Computed values

near-interface V_S–O defect in an a-HfO2/ML WS2 stack, 1.5 Å into the monolayer WS2 from interface 1 / HISS (remark: one site in one model; not checked against measurements) / oxygen binding energy (positive when bound, relative to the free atom) for a charge-conserving reaction at q = 0: 6.97 eV / Eb (>0 bound, free O atom reference) with EF at the VBM of ML WS2: 6.97 eV / energy to remove the bound O as a free atom, with EF at mid-gap in monolayer WS2: 6.97 eV / Eb relative to an isolated O atom (positive if bound), EF at the conduction-band minimum of monolayer WS2: 6.30 eV
reaction CpH* → (Cp)* + H* on Ni-terminated δ-Ni2Si(100) (axes b < a < c) precovered with 15.3 Si per nm², 1.05 nm² cell / rev-vdW-DF2 (remark: this method missed its lab check on clean surfaces' barriers) / energy barrier for the surface reaction from the adsorbed initial state: 1.26 eV / apparent activation energy relative to the gas-phase reactant: -0.08 eV / difference in gas-referenced transition-state energy between the covered and clean surfaces (covered − clean): 1.02 eV
subsurface H (interstitial) at stepped Rh(211), the most weakly bound atom of an adsorbed layer of 15.5 H atoms/nm² (11 per cell), with the others left on the surface, most stable site 2.15 to 4.3 Å deep / RPBE on rescaled rev-vdW-DF2 geometries (remark: the same calculation in rev-vdW-DF2 missed its lab check on pure metals) / energy relative to the adsorbed state H*: 0.58 eV
amorphous InGa3Zn2O8 capped with amorphous HfO2, O atom (bonded to 1 Ga at 1.86 Å, 1 Hf at 2.08 Å and 1 In at 2.12 Å; 2.1 Å from the defect's centre; 1.8 Å into the amorphous InGa3Zn2O8 from the interface) at a Ga vacancy with added 3 H (charge +3; spin moment 1 μB; 2.4 Å into the amorphous InGa3Zn2O8 from the interface) in a stack / HSE06 ΔSCF (remark: atoms' shifts narrowly missed their lab check; one small model of the interface; the mean of any spin-split line; includes a wider rearrangement of the stack; an unsure alignment; atoms move off their sites) / O 1s CLS vs. mean BE inside defect-free a-InGa3Zn2O8: 0.73 eV
α-cristobalite SiO2(101) with 4.9 single silanols per nm², band of the antisymmetric C-H stretch of CH3 bonded to N (the lower in wavenumber of 2 such; 5 modes per cell) at the reacting site after the step La-O-H* + Hf(NMe2)4 → La-O-Hf(NMe2)3* + HNMe2 (earlier: LaCp3 binds at O-H and loses Cp as CpH, then H2O replaces the grafted group's Cp with OH, releasing CpH (twice)), 1.6 nm² cell / r2SCAN+rVV10 (remark: other bonds also changed, which the equation doesn't show; the product may have lower forms) / mean bond length ⟨r⟩ of the stretching bonds: 1.102 angstrom / longitudinal Cartesian force constant between the bonded atoms: 27.2 eV/Å²
Ti5Si3 [P63/mcm, #193], niobium on the silicon site, rich limits set by the pure elements or spontaneous vacancies, ignoring other compounds / RPBE on r2SCAN geometries (remark: not checked against measurements) / Nb impurity formation energy in the Ti-rich limit, referenced to bulk Nb: 1.38 eV / Nb impurity formation energy in the Si-rich limit, referenced to bulk Nb: 3.38 eV
InF3(01-12), ligand transfer F* + SiBr4 → Br* + SiFBr3, which hands Br to a top In atom (originally bonded to 6 F), 1.17 nm² cell / HSE06-D3(BJ)//r2SCAN+rVV10 (remark: not checked against measurements) / energy of adsorption before the reaction step (negative if bound): -0.55 eV / reaction energy from the separated reactants to the separated products: -1.07 eV / energy of the adsorbed products relative to the separated reactants, before desorption: -1.36 eV / desorption energy (E_des) of the gas-phase product: 0.29 eV
the reaction Co(tmeda)Cl2* → CoCl2* + tmeda* on Co/Si-terminated CoSi2(110), tmeda: tetramethylethylenediamine / RPBE//rev-vdW-DF2 (remark: the path may rise further; only an estimate, as no saddle converged) / energy barrier for the surface reaction from the adsorbed initial state: 0.30 eV / apparent activation energy relative to the gas-phase reactant: 0.24 eV
hexagonal La2O3 [P-3m1, #164], cobalt on the lanthanum site, charge -2, spin 1, about C1 symmetry, nucleus: La with 7 O at 2.37 to 2.71 Å and 1 Co at 3.10 Å, 3.1 Å from the atom with the most spin / DD-PBE0 on HSE06 geometries / Voronoi spin population of the atom: -0.012 electrons
amorphous mixed oxide of indium, gallium and zinc in the atomic proportions 4:1:1, O atom (bonded to 4 In; 3.61 Å from the defect) at an O vacancy holding one H (charge -1; as H on metal; the missing O was bonded to 4 In; nearest metals In at 1.9 Å, In at 1.9 Å, In at 2.2 Å, In at 2.7 Å and In at 3.9 Å) / r2SCAN (remark: such values missed their lab check; a learned potential made the glass; it may ionize in a larger cell; metals trap two of the electrons, and in HSE06 such forms are almost never as stable as charge +1) / ¹⁷O quadrupolar coupling constant C_Q: 1.81 MHz / ηQ: 0.69
bilayer of GaSe-type Ga2SSe (Se-Ga-Ga-S from the bottom) on ZrS2 in AbC AccA stacking, sites lettered from the bottom, anions in capitals, strained to a common lattice / HSE06 on r2SCAN+rVV10 geometries (remark: not checked against measurements) / valence-band maximum (VBM) energy referenced to the upper vacuum level, at a fraction 0.21 of the path from Γ to K: -6.556 eV / projected weight of the highest-energy valence band state on layer 1 from the bottom: 9 % / projected weight of the highest-energy valence band state on layer 2 from the bottom: 91 % / M-valley conduction band edge Ec relative to the vacuum level on the upper side: -5.295 eV / projected weight of the lowest-energy conduction band state on layer 1 from the bottom: 99 % / projected weight of the lowest-energy conduction band state on layer 2 from the bottom: 1 %
O diffusion along the Σ11 (113)[1-10] symmetric tilt grain boundary in fcc Au / RPBE (remark: the same calculation in r2SCAN missed its lab check) / relative energy of substitutional O, referenced to the most stable O state there: 0.17 eV / energy of interstitial O above the most favourable O configuration there: 0.00 eV